First-principles data

With r²SCAN, we obtain for Cd2BeO3 (P21) an E_form of -1.78 eV atom⁻¹.

With r2SCAN+rVV10, we obtain for InGaSe2 (Pm) a bulk elastic modulus of 29 GPa.

With r2SCAN+U+rVV10, we obtain for Y2BiNiO6 (P1) (remark: the magnetic order is undecided) a max. atomic moment of 1.69 μ_B and a ferromagnetic stabilization energy relative to the lowest competing magnetic order of -1 meV per magnetic atom.

With r²SCAN, we obtain for GdGaO2 (P21) a D_calc of 7.11 g/cm^3, a formation energy ΔEcp relative to the most competing phases of 68 meV atom⁻¹, a cohesive energy (E_coh) of 5.86 eV atom⁻¹ and a Fermi-level density of states of 0.05 per eV per atom.

With r²SCAN, we obtain for Ba3FeWN5 (C2/m) a net magnetic moment μ of 0.00 μ_B/atom.

With r²SCAN, we obtain for Sr2BeSi2O7 (P-421m) a D_calc of 3.90 g/cm^3, a formation energy ΔEcp relative to the most competing phases of 2 meV atom⁻¹ and a cohesive energy (E_coh) of 6.27 eV atom⁻¹.

With r²SCAN, we obtain for IrZn4C3 (P-1) a mean atomic volume of 12.5 A^3/atom.

With r2SCAN+U, we obtain for Li2CrO3 (Fddd) an E_form of -2.23 eV atom⁻¹.

Calculations on the (0001) surface of NiCoMnMo4B7N7Se2S6Cl6 (P3) with r2SCAN+rVV10 yield a surface energy per unit area of 0.12 J/m².

Calculations on the NbNiSi (112) surface (Cmcm) with r²SCAN yield a surface energy per unit area of 2.57 J/m².

With r²SCAN, we obtain for NiBe2 (Cmcm) a D_calc of 5.02 g/cm^3, a formation energy ΔEcp relative to the most competing phases of 7 meV atom⁻¹, a cohesive energy (E_coh) of 4.42 eV atom⁻¹ and a Fermi-level density of states of 0.24 per eV per atom.

With r²SCAN, we obtain for YV6W (P21/m) (remark: the magnetic order is undecided) a net magnetic moment μ of 0.15 μ_B/atom.

Calculations on CdAlSbSe (Pca21) with r2SCAN+rVV10 yield a mean atomic volume of 28.5 A^3/atom.

With r2SCAN+rVV10, we obtain for ZrO(CO3) (Pnma) an E_form of -2.47 eV atom⁻¹.

With r2SCAN+rVV10, we obtain for CuTiS2 (P2/m) a mean atomic volume of 16.2 A^3/atom.

With r2SCAN+U, we obtain for cubic perovskite potassium vanadium trifluoride a shear modulus of 38 GPa and a modulus of elasticity of 97 GPa.

With r2SCAN+U, we obtain for Cu2FeF6 (P21) a max. atomic moment of 3.44 μ_B, a magnetisation μ0M of 0.00 T and a ferromagnetic stabilization energy relative to the lowest competing magnetic order of -21 meV per magnetic atom.

Calculations on MnSnVO6 (P-31c) with r2SCAN+U+rVV10 yield a calculated Eg^dir of 0.67 eV.

With r2SCAN+rVV10, we obtain for Cu4CrSe5 (P-3m1) a D_calc of 5.84 g/cm^3, a formation energy ΔEcp relative to the most competing phases of 58 meV atom⁻¹, a cohesive energy (E_coh) of 3.69 eV atom⁻¹ and a Fermi-level density of states of 0.59 per eV per atom.

With r2SCAN+rVV10, we obtain for Li4AsH (Cmc21) a mean atomic volume of 12.7 A^3/atom.

With r2SCAN+rVV10, we obtain for Sc2TiSnO6 (P21/m) a mean atomic volume of 13.5 A^3/atom.

When Ge (Fd-3m) is measured, the surface energy is 1.06 J/m² ({111} implied). Calculations on the (11-21) surface of 4H-Ge (P63/mmc) with r²SCAN yield a surface energy per unit area of 1.15 J/m².

With r2SCAN+DMFT on the frontier bands at 300 K, paramagnetic, we obtain for Na2NbSe3 (P-31m) (bands: r2scan, kelvin: 300) a paramagnetic DMFT energy gap in a low-energy model of the frontier bands of 0.0 eV and a screened local moment along a single axis in paramagnetic frontier-band DMFT of 0.6 μ_B.

With r²SCAN, we obtain for WReCo2B2 (Pmn21) an E_form of -0.31 eV atom⁻¹.

Calculations on Li4CrNbW2O12 (P1) with r2SCAN+U yield a bulk elastic modulus of 135 GPa.

Calculations on MnFeSe2I (R3m) with r2SCAN+rVV10 yield a D_calc of 5.12 g/cm^3, a formation energy ΔEcp relative to the most competing phases of 55 meV atom⁻¹ and a cohesive energy (E_coh) of 3.62 eV atom⁻¹.

With r2SCAN+U, we obtain for Hf2TiO5 (Pnma) an E_form of -3.47 eV atom⁻¹.

With r²SCAN, we obtain for TlPd2TiO5 (P21/c) a net magnetic moment μ of 0.00 μ_B/atom.

Calculations on Lu2Zn2O5 (I41/a) with r²SCAN yield a net magnetic moment μ of 0.00 μ_B/atom.

With PBEsol+DMFT at 600 K with a fixed double counting, paramagnetic, we obtain for Zr2FeZn (Fm-3m) (double counting: fixed, bands: pbesol, kelvin: 600) a calculated paramagnetic-phase band gap from dynamical mean-field theory of 0.0 eV, a DMFT mass enhancement of 1.42, a DMFT electronic specific heat coefficient per formula unit of 9.4 mJ/(mol K²), a largest screened local moment along one axis from paramagnetic DMFT of 0.67 μ_B and a highest DMFT-calculated instantaneous local moment along the quantization axis of 1.88 μ_B.

With r²SCAN, we obtain for Ca2MgO3 (P-3m1) a D_calc of 3.45 g/cm^3, a formation energy ΔEcp relative to the most competing phases of 80 meV atom⁻¹ and a cohesive energy (E_coh) of 5.46 eV atom⁻¹.

With r²SCAN, we obtain for CrAl4C4 (P63/mmc) (remark: the magnetic order is undecided) a max. atomic moment of 1.56 μ_B, a magnetisation μ0M of 0.20 T, an absolute value of the spin polarization at EF of 40 % and a ferromagnetic stabilization energy relative to the lowest competing magnetic order of 1 meV per magnetic atom.